Simulation summary

9R Li
functional: optB86b-vdW
net magnetization: 0.00 μ_B/atom

ScInS3 (I41/amd), temperature: 600, bands: hse06, carriers: electrons, doping: 19
functional: r2SCAN's bands fitted to HSE06's (with spin-orbit coupling)
HSE06+SOC band gap of the bands used: 2.41 eV

Sr3V3Sb2O14 (P-1)
functional: Meep, on r2SCAN with the gap of HSE06
ER of the wire-grid polarizer (WGP) at 365 nm: 2.0 dB
WGP transmittance at 365 nm: 91 %

Heusler Ni2MnSi, (111) surface
functional: r²SCAN
γ_surf: 1.84 J m-2

TiTe3 (P21/m)
functional: G₀W₀@r2SCAN
G0W0 band narrowing at the Fermi level (r2SCAN starting point): -9 %
G0W0 occupied bandwidth (r2SCAN starting point): 6.28 eV
Z(EF) from r2SCAN-based G0W0: 0.678

Lu3SeS2 (P-3m1)
functional: r²SCAN
E_f: -1.97 eV atom⁻¹

WS2 (P63/mmc)
functional: a thermal average over PBEsol's bands (fitted to HSE06's, with spin-orbit coupling)
electron conductivity mass m*c from the HSE06 band structure: 0.471 mₑ

GdFe4B (P6/mmm), (20-21) surface
functional: r²SCAN
γ_surf: 2.24 J m-2

La4Ir2Se (R-3m)
functional: r²SCAN
remark: only rough, in a semimetal
intermediate principal plasma energy normalized to the largest: 1

Ga2SbAs (I-42d)
functional: HSE06+D3, of the electrons alone, at long wavelengths
birefringence: 0.002
index of refraction (n): 3.468

Zn3MoN4 (Pmn21)
functional: AMSET without the carriers' screening of phonons (r2SCAN's bands fitted to HSE06's, with spin-orbit coupling)
relative contribution of polar optical phonons to hole scattering in the pure crystal at 900 K: 98 %
thermoelectric power factor (PF) anisotropy ratio, best/worst axis, with hole doping optimized for the best axis (AMSET, T = 900 K): 1.9
peak thermoelectric power factor (PF) for holes along the most favorable axis calculated with AMSET at 900 K: 5.1 μW/(cm K²)
AMSET-predicted p-type electrical conductivity at a carrier density of 10¹⁹ cm⁻³ and T = 900 K: 3 S/cm
AMSET-calculated mobility at 900 K for a hole concentration of 10¹⁹ cm⁻³: 2 cm2/V·s

Zn2SiTe4 (I-4)
functional: HSE06
E_f: -0.38 eV atom⁻¹